- monoclinic Se4SnTa (P2/m), atomically thin sheet, layer count 2: LDA (VWN) average DOS within approximately ±0.2 eV of the Fermi level 0.411 states/eV per atom
- ordered W0.5Mo0.5Si2, (100) slab, ~8 Å slab cut parallel to {001} of the tetragonal parent structure, with Al occupying the outermost Si sites: optB86b-vdW average DOS within approximately ±0.2 eV of the Fermi level 0.762 states/eV per atom
- alpha-MoSi2(001) surface, slab thickness = 3.9 Å: DFT-LDA average DOS within approximately ±0.2 eV of the Fermi level 1.203 states/eV per atom
- cubic GaSc (Pm-3m): DFT-LDA average DOS within approximately ±0.2 eV of the Fermi level 0.474 states/eV per atom, ⟨vF⟩ 3.935 10⁵ m/s